Computed values

MS2 gives InGaAlP3 (space group P3m1) a directional harmonic mean hole mass ⟨1/mh*⟩⁻¹ of 0.287 m₀. GLLB-SC gives B4PAs2Sb (space group Pmm2) a directional harmonic mean hole mass ⟨1/mh*⟩⁻¹ of 0.247 m₀. DFT-r2SCAN predicts that Cs2K2TiTe4 (space group C222) (remark: doubtful) has a directional harmonic mean hole mass ⟨1/mh*⟩⁻¹ of 2.102 m₀. DFT-PBEsol gives Y2InTaO7 (space group Ama2) (remark: doubtful) a directional harmonic mean hole mass ⟨1/mh*⟩⁻¹ of 2.065 m₀.